At the r²SCAN+U level, double perovskite Ca2FeOsO6 in P21/c (at 600 K) shows a frequency ω at which the normalized cumulative κL reaches 50% of 76 cm⁻¹ and a frequency ω at which the normalized cumulative κL reaches 90% of 203 cm⁻¹.